Simulation summary

When indium-site boron in bixbyite indium sesquioxide in Ia-3, No. 206 (In site with C2 symmetry, +2 charge state, B off-center, free-carrier scattering neglected) is calculated with PBEsol (partly with r²SCAN force constants) + T-matrix and Boltzmann transport (remark: the same calculation in r2SCAN missed its lab check on dopants that give free carriers; the defect's scattering is probably a little low; rough, as it's largely extrapolated to long waves), the phonon thermal conductivity at 300 K and a defect density of 1 × 10²¹ cm⁻³ is 4.79 W m⁻¹ K⁻¹.